First-principles data

[r²SCAN] a-In–Ga–Zn–O with cation ratio In:Ga:Zn = 3:2:1, O atom (bonded to 2 In, 1 Ga and 1 Zn; 2.72 Å from the defect) at an O vacancy (charge 0; the missing O was bonded to 3 In and 1 Zn; nearest metals In at 1.9 Å, Zn at 1.9 Å, In at 2.1 Å, In at 3.2 Å and Zn at 3.5 Å) (remark: not checked against measurements; a learned potential made the glass; it may ionize in a larger cell; with the core hole its sign may differ): initial-state O 1s binding-energy shift (relative to its element's mean in the defect-free film) = -0.23 eV, initial-state O 1s binding-energy shift (relative to the same atom without the defect) = 0.25 eV
[r²SCAN] amorphous gallium zinc oxide with an atomic Ga:Zn ratio of 1:1, O atom (bonded to 2 Ga and 1 Zn; 3.70 Å from the defect) at an O vacancy holding two H (charge 0; as two H on metals; the missing O was bonded to 2 Ga and 1 Zn; nearest metals Ga at 1.7 Å, Ga at 2.0 Å, Zn at 2.4 Å, Zn at 3.0 Å and Zn at 3.3 Å) (remark: not checked against measurements; a learned potential made the glass; with the core hole its sign may differ): initial-state O 1s binding-energy shift (relative to its element's mean in the defect-free film) = 0.13 eV, initial-state O 1s binding-energy shift (relative to the same atom without the defect) = -0.16 eV
[r²SCAN] amorphous gallium zinc oxide with an atomic Ga:Zn ratio of 5:1, O atom (bonded to 3 Ga; 2.63 Å from the defect) at interstitial H (charge +1; as a hydroxyl; nearest metals Ga at 2.4 Å, Ga at 2.4 Å, Ga at 2.8 Å, Ga at 3.0 Å and Ga at 3.1 Å) (remark: not checked against measurements; a learned potential made the glass; without the cell's charged background, about 0.2 eV higher per unit of positive charge; with the core hole its sign may differ): initial-state O 1s binding-energy shift (relative to its element's mean in the defect-free film) = -0.03 eV, initial-state O 1s binding-energy shift (relative to the same atom without the defect) = 0.05 eV
[r²SCAN] amorphous Ga-Zn oxide (Ga:Zn = 2:1), O atom (bonded to 1 Ga and 3 Zn; 3.95 Å from the defect) at interstitial H (charge +1; as a hydroxyl; nearest metals Zn at 2.4 Å, Zn at 2.5 Å, Ga at 2.6 Å, Zn at 2.7 Å and Ga at 3.0 Å) (remark: not checked against measurements; a learned potential made the glass; includes a lasting rearrangement of the glass; without the cell's charged background, about 0.2 eV higher per unit of positive charge; with the core hole its sign may differ): initial-state O 1s binding-energy shift (relative to its element's mean in the defect-free film) = 0.52 eV, initial-state O 1s binding-energy shift (relative to the same atom without the defect) = 0.38 eV
[r²SCAN] a-In–Ga–Zn–O with cation ratio In:Ga:Zn = 1:4:1, O atom (bonded to 2 Ga and 1 Zn; 2.95 Å from the defect) at an O vacancy holding one H (charge +1; as H on metal; the missing O was bonded to 1 In, 1 Ga and 2 Zn; nearest metals Zn at 1.9 Å, Zn at 1.9 Å, In at 2.2 Å, Ga at 2.5 Å and Ga at 3.6 Å) (remark: not checked against measurements; a learned potential made the glass; without the cell's charged background, about 0.2 eV higher per unit of positive charge; with the core hole its sign may differ): initial-state O 1s binding-energy shift (relative to its element's mean in the defect-free film) = 0.21 eV, initial-state O 1s binding-energy shift (relative to the same atom without the defect) = 0.12 eV
[r²SCAN] amorphous indium zinc oxide with an atomic In:Zn ratio of 1:3, O atom (of a hydroxyl; neighbours Zn at 2.03 Å (which has 4 O), Zn at 2.11 Å (3 O), Zn at 2.16 Å (4 O); H at 0.969 Å; 0.97 Å from the defect) at interstitial H (charge -1; as a hydroxyl; nearest metals Zn at 2.4 Å, Zn at 2.4 Å, Zn at 2.7 Å, Zn at 2.8 Å and Zn at 2.9 Å) (remark: not checked against measurements; a learned potential made the glass; it may ionize in a larger cell; metals trap two of the electrons, and in HSE06 such forms are almost never as stable as charge +1; includes a lasting rearrangement of the glass; without the cell's charged background, about 0.2 eV higher per unit of positive charge; with the core hole its sign may differ): initial-state O 1s binding-energy shift (relative to its element's mean in the defect-free film) = 0.81 eV, initial-state O 1s binding-energy shift (relative to the same atom without the defect) = 0.59 eV
[r²SCAN] a-Ga2O3, O atom (bonded to 3 Ga; 3.12 Å from the defect) at interstitial H (charge -1; as H on metal; nearest metals Ga at 1.5 Å, Ga at 2.5 Å, Ga at 2.8 Å, Ga at 3.0 Å and Ga at 3.2 Å) (remark: not checked against measurements; a learned potential made the glass; usually not the lowest form at this charge; includes a lasting rearrangement of the glass; without the cell's charged background, about 0.2 eV higher per unit of positive charge; with the core hole its sign may differ): initial-state O 1s binding-energy shift (relative to its element's mean in the defect-free film) = -0.10 eV, initial-state O 1s binding-energy shift (relative to the same atom without the defect) = 0.03 eV
[r²SCAN] amorphous gallium zinc oxide with an atomic Ga:Zn ratio of 1:5, O atom (bonded to 4 Zn; 2.59 Å from the defect) at interstitial H (charge -1; as H on metal; nearest metals Zn at 1.8 Å, Zn at 1.8 Å, Zn at 2.6 Å, Zn at 2.8 Å and Zn at 2.8 Å) (remark: not checked against measurements; a learned potential made the glass; usually not the lowest form at this charge; without the cell's charged background, about 0.2 eV higher per unit of positive charge; with the core hole its sign may differ): initial-state O 1s binding-energy shift (relative to its element's mean in the defect-free film) = -0.41 eV, initial-state O 1s binding-energy shift (relative to the same atom without the defect) = -0.28 eV
[r²SCAN] a-In–Ga–Zn–O with cation ratio In:Ga:Zn = 2:3:1, O atom (bonded to 2 In, 1 Ga and 1 Zn; 3.19 Å from the defect) at an O vacancy (charge +2; the missing O was bonded to 2 In and 2 Zn; nearest metals In at 1.8 Å, Zn at 2.0 Å, Zn at 2.3 Å, In at 3.0 Å and Ga at 3.3 Å) (remark: not checked against measurements; a learned potential made the glass; without the cell's charged background, about 0.2 eV higher per unit of positive charge; with the core hole its sign may differ): initial-state O 1s binding-energy shift (relative to its element's mean in the defect-free film) = -0.27 eV, initial-state O 1s binding-energy shift (relative to the same atom without the defect) = -0.34 eV
[r²SCAN] amorphous In-Ga-Zn oxide (In:Ga:Zn = 10:1:1), O atom (bonded to 3 In and 1 Zn; 3.96 Å from the defect) at an O vacancy with one H 2.1 Å away (charge -1; as H on metal; the missing O was bonded to 3 In and 1 Zn; the metals nearest to the vacant site are In at 1.6 Å, In at 1.8 Å, Zn at 2.4 Å, In at 2.8 Å and In at 3.5 Å) (remark: not checked against measurements; a learned potential made the glass; it may ionize in a larger cell; metals trap two of the electrons, and in HSE06 such forms are almost never as stable as charge +1; without the cell's charged background, about 0.2 eV higher per unit of positive charge; with the core hole its sign may differ): initial-state O 1s binding-energy shift (relative to its element's mean in the defect-free film) = 0.30 eV, initial-state O 1s binding-energy shift (relative to the same atom without the defect) = 0.12 eV
[r²SCAN] amorphous indium gallium oxide with an atomic In:Ga ratio of 2:1, O atom (bonded to 1 In and 2 Ga; 3.01 Å from the defect) at interstitial H (charge +1; as a hydroxyl; nearest metals Ga at 2.4 Å, In at 2.6 Å, Ga at 2.9 Å, In at 2.9 Å and In at 3.1 Å) (remark: not checked against measurements; a learned potential made the glass; without the cell's charged background, about 0.2 eV higher per unit of positive charge; with the core hole its sign may differ): initial-state O 1s binding-energy shift (relative to its element's mean in the defect-free film) = 0.28 eV, initial-state O 1s binding-energy shift (relative to the same atom without the defect) = 0.10 eV
[r²SCAN] amorphous In-Ga-Zn oxide (In:Ga:Zn = 4:1:1), O atom (bonded to 5 In; 3.30 Å from the defect) at interstitial H (charge +1; as a hydroxyl; nearest metals Ga at 2.6 Å, In at 2.6 Å, In at 2.8 Å, In at 3.0 Å and In at 3.3 Å) (remark: not checked against measurements; a learned potential made the glass; the structure isn't a minimum in HSE06; includes a lasting rearrangement of the glass; without the cell's charged background, about 0.2 eV higher per unit of positive charge; with the core hole its sign may differ): initial-state O 1s binding-energy shift (relative to its element's mean in the defect-free film) = 0.33 eV, initial-state O 1s binding-energy shift (relative to the same atom without the defect) = 0.19 eV
[r²SCAN] amorphous In-Ga-Zn oxide (In:Ga:Zn = 1:3:6), O atom (neighbours Ga at 1.82 Å (which has 4 O), Ga at 1.85 Å (4 O), Zn at 2.16 Å (3 O); 2.55 Å from the defect) at an O vacancy holding one H (charge -1; as H on metal; the missing O was bonded to 4 Zn; nearest metals Zn at 1.6 Å, Zn at 1.8 Å, Zn at 1.8 Å, Zn at 2.3 Å and Zn at 3.1 Å) (remark: not checked against measurements; a learned potential made the glass; metals trap two of the electrons, and in HSE06 such forms are almost never as stable as charge +1; without the cell's charged background, about 0.2 eV higher per unit of positive charge; with the core hole its sign may differ): initial-state O 1s binding-energy shift (relative to its element's mean in the defect-free film) = -0.01 eV, initial-state O 1s binding-energy shift (relative to the same atom without the defect) = -0.42 eV
[r²SCAN] amorphous indium gallium oxide with an atomic In:Ga ratio of 1:1, O atom (bonded to 1 In and 2 Ga; 3.02 Å from the defect) at an O vacancy (charge +2; the missing O was bonded to 3 In; nearest metals In at 2.7 Å, In at 2.7 Å, Ga at 2.8 Å, In at 2.9 Å and In at 3.2 Å) (remark: not checked against measurements; a learned potential made the glass; without the cell's charged background, about 0.2 eV higher per unit of positive charge; with the core hole its sign may differ): initial-state O 1s binding-energy shift (relative to its element's mean in the defect-free film) = 0.18 eV, initial-state O 1s binding-energy shift (relative to the same atom without the defect) = 0.22 eV
[r²SCAN] amorphous indium zinc oxide with an atomic In:Zn ratio of 1:2, O atom (bonded to 1 In and 3 Zn; 2.93 Å from the defect) at an O vacancy (charge +2; the missing O was bonded to 1 In and 3 Zn; nearest metals Zn at 2.0 Å, Zn at 2.1 Å, Zn at 2.5 Å, In at 2.8 Å and In at 2.9 Å) (remark: not checked against measurements; a learned potential made the glass; includes a lasting rearrangement of the glass; without the cell's charged background, about 0.2 eV higher per unit of positive charge; with the core hole its sign may differ): initial-state O 1s binding-energy shift (relative to its element's mean in the defect-free film) = 0.24 eV, initial-state O 1s binding-energy shift (relative to the same atom without the defect) = 0.14 eV
[r²SCAN] a-In–Ga–Zn–O with cation ratio In:Ga:Zn = 1:2:1, O atom (bonded to 1 In and 3 Zn; 3.48 Å from the defect) at an O vacancy (charge +2; the missing O was bonded to 1 In, 1 Ga and 1 Zn; nearest metals Zn at 2.5 Å, In at 2.8 Å, Ga at 2.9 Å, Ga at 3.2 Å and Zn at 3.3 Å) (remark: not checked against measurements; a learned potential made the glass; without the cell's charged background, about 0.2 eV higher per unit of positive charge; with the core hole its sign may differ): initial-state O 1s binding-energy shift (relative to its element's mean in the defect-free film) = 0.93 eV, initial-state O 1s binding-energy shift (relative to the same atom without the defect) = 0.32 eV
[r²SCAN] amorphous indium zinc oxide with an atomic In:Zn ratio of 1:1, O atom (bonded to 1 In and 2 Zn; 2.55 Å from the defect) at an O vacancy with one H 3.6 Å away (charge -1; as H on metal; the missing O was bonded to 1 In and 3 Zn; the metals nearest to the vacant site are In at 2.0 Å, Zn at 2.1 Å, In at 2.4 Å, In at 2.6 Å and Zn at 3.1 Å) (remark: not checked against measurements; a learned potential made the glass; it may ionize in a larger cell; metals trap two of the electrons, and in HSE06 such forms are almost never as stable as charge +1; without the cell's charged background, about 0.2 eV higher per unit of positive charge; with the core hole its sign may differ): initial-state O 1s binding-energy shift (relative to its element's mean in the defect-free film) = -0.30 eV, initial-state O 1s binding-energy shift (relative to the same atom without the defect) = 0.20 eV
[r²SCAN] amorphous In2O3, O atom (bonded to 4 In; 3.10 Å from the defect) at an O vacancy with one H 2.5 Å away (charge -1; as H on metal; the missing O was bonded to 3 In; the metals nearest to the vacant site are In at 1.7 Å, In at 2.0 Å, In at 2.5 Å, In at 3.3 Å and In at 4.0 Å) (remark: not checked against measurements; a learned potential made the glass; it may ionize in a larger cell; metals trap two of the electrons, and in HSE06 such forms are almost never as stable as charge +1; without the cell's charged background, about 0.2 eV higher per unit of positive charge; with the core hole its sign may differ): initial-state O 1s binding-energy shift (relative to its element's mean in the defect-free film) = 0.37 eV, initial-state O 1s binding-energy shift (relative to the same atom without the defect) = 0.10 eV
[r²SCAN] amorphous In-Zn oxide (In:Zn = 2:1), O atom (bonded to 3 In; 3.12 Å from the defect) at two interstitial H from a split H2 (charge 0; as one H on metal and a hydroxyl; the metals nearest to either H are Zn at 1.6 Å, Zn at 2.4 Å, In at 2.5 Å, Zn at 2.6 Å and In at 2.7 Å) (remark: not checked against measurements; a learned potential made the glass; with the core hole its sign may differ): initial-state O 1s binding-energy shift (relative to its element's mean in the defect-free film) = -0.13 eV, initial-state O 1s binding-energy shift (relative to the same atom without the defect) = -0.09 eV
[r²SCAN] a-In–Ga–Zn–O with cation ratio In:Ga:Zn = 1:1:2, O atom (bonded to 1 In, 1 Ga and 1 Zn; 3.25 Å from the defect) at interstitial H (charge -1; as a hydroxyl; nearest metals Ga at 2.3 Å, Zn at 2.4 Å, In at 3.0 Å, Ga at 3.1 Å and In at 3.1 Å) (remark: not checked against measurements; a learned potential made the glass; it may ionize in a larger cell; metals trap two of the electrons, and in HSE06 such forms are almost never as stable as charge +1; without the cell's charged background, about 0.2 eV higher per unit of positive charge; with the core hole its sign may differ): initial-state O 1s binding-energy shift (relative to its element's mean in the defect-free film) = -0.36 eV, initial-state O 1s binding-energy shift (relative to the same atom without the defect) = 0.22 eV
[r²SCAN] amorphous indium gallium oxide with an atomic In:Ga ratio of 1:2, O atom (bonded to 2 In and 1 Ga; 3.75 Å from the defect) at an O vacancy (charge +2; the missing O was bonded to 1 In and 2 Ga; nearest metals Ga at 2.0 Å, Ga at 2.3 Å, In at 2.5 Å, Ga at 2.9 Å and Ga at 3.1 Å) (remark: not checked against measurements; a learned potential made the glass; without the cell's charged background, about 0.2 eV higher per unit of positive charge; with the core hole its sign may differ): initial-state O 1s binding-energy shift (relative to its element's mean in the defect-free film) = -0.16 eV, initial-state O 1s binding-energy shift (relative to the same atom without the defect) = -0.03 eV
[r²SCAN] a-In–Ga–Zn–O with cation ratio In:Ga:Zn = 5:1:6, O atom (bonded to 1 In, 1 Ga and 2 Zn; 3.65 Å from the defect) at interstitial H (charge +1; as a hydroxyl; nearest metals Zn at 2.4 Å, Zn at 2.4 Å, In at 2.6 Å, Ga at 2.7 Å and In at 2.9 Å) (remark: not checked against measurements; a learned potential made the glass; without the cell's charged background, about 0.2 eV higher per unit of positive charge; with the core hole its sign may differ): initial-state O 1s binding-energy shift (relative to its element's mean in the defect-free film) = 0.05 eV, initial-state O 1s binding-energy shift (relative to the same atom without the defect) = 0.05 eV
[r²SCAN] amorphous In-Zn oxide (In:Zn = 1:5), O atom (neighbours Zn at 2.00 Å (which has 5 O), Zn at 2.01 Å (4 O), Zn at 2.11 Å (5 O), Zn at 2.12 Å (4 O), In at 2.24 Å (6 O); 3.9 Å from the defect) at interstitial H (charge -1; as H on metal; nearest metals Zn at 1.6 Å, Zn at 1.7 Å, Zn at 2.9 Å, Zn at 3.2 Å and Zn at 3.2 Å) (remark: not checked against measurements; a learned potential made the glass; usually not the lowest form at this charge; includes a lasting rearrangement of the glass; without the cell's charged background, about 0.2 eV higher per unit of positive charge; with the core hole its sign may differ): initial-state O 1s binding-energy shift (relative to its element's mean in the defect-free film) = -0.16 eV, initial-state O 1s binding-energy shift (relative to the same atom without the defect) = 0.52 eV
[r²SCAN] amorphous Ga-Zn oxide (Ga:Zn = 1:2), O atom (neighbours Ga at 1.85 Å (which has 5 O), Zn at 1.89 Å (4 O), Ga at 1.90 Å (5 O); 3.61 Å from the defect) at interstitial H (charge -1; as H on metal; nearest metals Zn at 1.7 Å, Ga at 1.7 Å, Zn at 2.7 Å, Zn at 3.0 Å and Zn at 3.1 Å) (remark: not checked against measurements; a learned potential made the glass; usually not the lowest form at this charge; without the cell's charged background, about 0.2 eV higher per unit of positive charge; with the core hole its sign may differ): initial-state O 1s binding-energy shift (relative to its element's mean in the defect-free film) = -0.36 eV, initial-state O 1s binding-energy shift (relative to the same atom without the defect) = -0.42 eV
[r²SCAN] amorphous indium gallium oxide with an atomic In:Ga ratio of 3:1, O atom (bonded to 2 In and 1 Ga; 3.97 Å from the defect) at interstitial H (charge -1; as H on metal; nearest metals Ga at 1.6 Å, Ga at 2.9 Å, In at 2.9 Å, In at 3.0 Å and Ga at 3.2 Å) (remark: not checked against measurements; a learned potential made the glass; usually not the lowest form at this charge; without the cell's charged background, about 0.2 eV higher per unit of positive charge; with the core hole its sign may differ): initial-state O 1s binding-energy shift (relative to its element's mean in the defect-free film) = 0.03 eV, initial-state O 1s binding-energy shift (relative to the same atom without the defect) = 0.03 eV
[r²SCAN] a-In–Ga–Zn–O with cation ratio In:Ga:Zn = 1:3:2, O atom (bonded to 2 Ga and 1 Zn; 2.56 Å from the defect) at an O vacancy with one H 3.9 Å away (charge -1; as H on metal; the missing O was bonded to 1 Ga and 3 Zn; the metals nearest to the vacant site are Ga at 1.6 Å, Zn at 1.6 Å, Ga at 2.0 Å, Ga at 3.2 Å and Ga at 3.3 Å) (remark: not checked against measurements; a learned potential made the glass; it may ionize in a larger cell; metals trap two of the electrons, and in HSE06 such forms are almost never as stable as charge +1; without the cell's charged background, about 0.2 eV higher per unit of positive charge; with the core hole its sign may differ): initial-state O 1s binding-energy shift (relative to its element's mean in the defect-free film) = -0.23 eV, initial-state O 1s binding-energy shift (relative to the same atom without the defect) = -0.32 eV
[r²SCAN] amorphous InGaZnO4 quenched at 270 K/ps, O atom (bonded to 2 In, 1 Ga and 1 Zn; to 1 In, 1 Ga and 2 Zn without the defect; 2.00 Å from the defect) at an O vacancy with one H 4.0 Å away (charge +1; as H on metal; the missing O was bonded to 1 In and 2 Zn; the metals nearest to the vacant site are Zn at 1.8 Å, In at 2.2 Å, Zn at 2.3 Å, In at 2.8 Å and Ga at 3.1 Å) (remark: not checked against measurements; a learned potential made the glass; includes a lasting rearrangement of the glass; without the cell's charged background, about 0.2 eV higher per unit of positive charge; with the core hole its sign may differ): initial-state O 1s binding-energy shift (relative to its element's mean in the defect-free film) = 0.54 eV, initial-state O 1s binding-energy shift (relative to the same atom without the defect) = -0.03 eV
[r²SCAN] a-In–Ga–Zn–O with cation ratio In:Ga:Zn = 2:1:2, O atom (of a hydroxyl; neighbours Zn at 2.07 Å (which has 4 O), In at 2.27 Å (6 O), In at 2.37 Å (6 O); H at 0.970 Å; 0.97 Å from the defect) at interstitial H (charge +1; as a hydroxyl; nearest metals Zn at 2.4 Å, In at 2.7 Å, In at 2.7 Å, In at 2.8 Å and Zn at 2.9 Å) (remark: not checked against measurements; a learned potential made the glass; without the cell's charged background, about 0.2 eV higher per unit of positive charge; with the core hole its sign may differ): initial-state O 1s binding-energy shift (relative to its element's mean in the defect-free film) = 0.96 eV, initial-state O 1s binding-energy shift (relative to the same atom without the defect) = 0.82 eV
[r²SCAN] a-In–Ga–Zn–O with cation ratio In:Ga:Zn = 5:1:3, O atom (bonded to 2 In and 1 Zn; to 3 In and 1 Zn without the defect; 3.34 Å from the defect) at interstitial H (charge +1; as a hydroxyl; nearest metals In at 2.5 Å, Ga at 2.5 Å, Zn at 2.9 Å, In at 2.9 Å and In at 3.1 Å) (remark: not checked against measurements; a learned potential made the glass; includes a lasting rearrangement of the glass; without the cell's charged background, about 0.2 eV higher per unit of positive charge; with the core hole its sign may differ): initial-state O 1s binding-energy shift (relative to its element's mean in the defect-free film) = -0.27 eV, initial-state O 1s binding-energy shift (relative to the same atom without the defect) = -0.39 eV
[r²SCAN] amorphous In-Ga oxide (In:Ga = 1:5), O atom (bonded to 3 Ga; 2.43 Å from the defect) (the lower in shift of 2 such) at an O vacancy (charge +2; the missing O was bonded to 1 In and 2 Ga; nearest metals Ga at 2.2 Å, Ga at 2.4 Å, Ga at 2.8 Å, Ga at 2.8 Å and In at 2.9 Å) (remark: not checked against measurements; a learned potential made the glass; without the cell's charged background, about 0.2 eV higher per unit of positive charge; with the core hole its sign may differ): initial-state O 1s binding-energy shift (relative to its element's mean in the defect-free film) = 0.07 eV, initial-state O 1s binding-energy shift (relative to the same atom without the defect) = 0.63 eV
[r²SCAN] a-In–Ga–Zn–O with cation ratio In:Ga:Zn = 2:1:3, O atom (bonded to 2 In and 2 Zn; 3.76 Å from the defect) at an O vacancy (charge +2; the missing O was bonded to 1 In, 1 Ga and 2 Zn; nearest metals Zn at 2.2 Å, Ga at 2.3 Å, Zn at 2.4 Å, In at 2.6 Å and Zn at 3.4 Å) (remark: not checked against measurements; a learned potential made the glass; without the cell's charged background, about 0.2 eV higher per unit of positive charge; with the core hole its sign may differ): initial-state O 1s binding-energy shift (relative to its element's mean in the defect-free film) = 0.10 eV, initial-state O 1s binding-energy shift (relative to the same atom without the defect) = 0.11 eV
[r²SCAN] a-In–Ga–Zn–O with cation ratio In:Ga:Zn = 3:1:1, O atom (bonded to 2 In and 2 Ga; 3.02 Å from the defect) at an O vacancy (charge 0; the missing O was bonded to 1 In and 2 Ga; nearest metals In at 1.5 Å, Ga at 1.6 Å, Ga at 2.4 Å, Zn at 2.7 Å and In at 3.4 Å) (remark: not checked against measurements; a learned potential made the glass; with the core hole its sign may differ): initial-state O 1s binding-energy shift (relative to its element's mean in the defect-free film) = 0.23 eV, initial-state O 1s binding-energy shift (relative to the same atom without the defect) = -0.33 eV